DFT results

B6P in R-3m, at 1.5 GPa; PBE; softest optical mode frequency at q = 0 (negative if unstable): 328.6 cm^-1
tetragonal YPt2InP in P4/nmm, no. 129; PBEsol; softest optical mode frequency at q = 0 (negative if unstable): 28.24 cm^-1
rock-salt ZrN in Fm-3m, +3% biaxial strain in the (001) plane, other dimensions held; MACE-MPA-0 (machine-learned potential); softest optical mode frequency at q = 0 (negative if unstable): 351.2 cm^-1
FePtNi6 in Fm-3m; EAM (force field); softest optical mode frequency at q = 0 (negative if unstable): 90.13 cm^-1
YTaO4 in P-4m2; PBEsol; softest optical mode frequency at q = 0 (negative if unstable): -163.2 cm^-1
cubic Mg2AgCd in Fm-3m, no. 225; r2SCAN; softest optical mode frequency at q = 0 (negative if unstable): 79.67 cm^-1
trigonal MgGeNP in P3m1, no. 156; r2SCAN; softest optical mode frequency at q = 0 (negative if unstable): 144.4 cm^-1
theta-tantalum(III) nitride, +2.4% uniaxial deformation along [0001]; PBE; softest optical mode frequency at q = 0 (negative if unstable): 488.6 cm^-1
trigonal Pb2MgSe2Te in P-3m1, no. 164, +0.8% uniaxial deformation along [0001]; PET-MAD-S 1.6 (machine-learned potential); softest optical mode frequency at q = 0 (negative if unstable): 45.75 cm^-1
Li2GaInO4 in C2/m; PET-OMat-S (machine-learned potential); softest optical mode frequency at q = 0 (negative if unstable): 143.4 cm^-1
tetragonal ordered Ga0.5Al0.5As in P-4m2, no. 115, ε_biax = -3% in the (001) plane; PBEsol; softest optical mode frequency at q = 0 (negative if unstable): 66.01 cm^-1
orthorhombic ZrSnO4 in Cmmm, no. 65; PBE; softest optical mode frequency at q = 0 (negative if unstable): 128.5 cm^-1; average high-frequency dielectric constant: 4.738; polarization-averaged long-wavelength refractive index: 2.177